First-principles data

With HSE06 on r2SCAN geometries, we obtain for Se-substituted SnO<sub>2</sub> (P42/mnm, O-site dopant fraction x = 3.12%, N_Se = 1.7×10²¹ cm⁻³) (periodic array of neutral dopants, undoped r2SCAN lattice, site symmetry m, no SOC) (remark: not checked against measurements; another form is close in energy, and other methods may prefer it) an Ω<sub>cell</sub> × rms electron–dopant matrix element M<sub>kk</sub>′ for k and k′ 0.82 Å⁻¹ apart at 1.90 eV from the band edge of 47 eV Å³.